{"compound": "Au2CuZrTe4", "space_group": "I-42m", "method": "r2SCAN", "formation energy [eV/atom]": -0.25}
{"compound": "C3NVZr3", "space_group": "R3m", "method": "r2SCAN+D3(BJ)", "formation energy [eV/atom]": -1.17}
{"compound": "MgS8Zn7", "space_group": "I-42m", "method": "PET-OMat-S+D3(BJ) (machine-learned potential)", "formation energy [eV/atom]": -0.95}
{"compound": "Ca2CuGe2", "space_group": "C2/m", "method": "MACE-MPA-0 (machine-learned potential)", "formation energy [eV/atom]": -0.55}
{"compound": "Al2In3N2Sb3", "space_group": "R3m", "method": "LDA", "remark": "doubtful: it includes the strain energy of another functional's geometry", "formation energy [eV/atom]": -0.01}
{"compound": "SSbU", "space_group": "I4/mmm", "method": "N12", "formation energy [eV/atom]": -0.97}
{"compound": "CoNi3Ge2", "space_group": "P4mm", "method": "PET-OMat-S (machine-learned potential)", "formation energy [eV/atom]": -0.21}
{"compound": "As2BiPt2Sb", "space_group": "P21", "method": "WC", "remark": "doubtful: it includes the strain energy of another functional's geometry", "formation energy [eV/atom]": -0.42}
{"compound": "NiTe6Ti3", "space_group": "R-3", "method": "PBEsol", "formation energy [eV/atom]": -0.65}
{"compound": "tetrarooseveltite (AsBiO4)", "method": "PBEsol", "formation energy [eV/atom]": -1.39, "experimental value": "AsBiO4 (phase not stated): formation enthalpy = -795.21 kJ/mol (298.15 K)"}
{"compound": "AlCu7", "space_group": "I4/mmm", "method": "PBEsol", "formation energy [eV/atom]": -0.10}
{"compound": "Bi2Ni2P2Pd2Zr3", "space_group": "Pm", "method": "PET-OMat-S (machine-learned potential)", "formation energy [eV/atom]": -0.66}